Simulation summary

first intermediate in the aqueous cleavage of the In-O bond of In(OH)2(H2O)-OIn(OH)2(H2O) (a cluster model of In2O3) by two HF, 3 further explicit waters, etchant at 1 mol/L, its parts already together, a path on which the metal first binds the new group; at this point: with the bond whole and a new group other than water on the metal by B3LYP-D4/C-PCM → In(central)–O(leaving) bond length 2.171 Å, In-F bond length (entering group) 2.078 Å, angle between the newly formed bond and the leaving-group bond 162 deg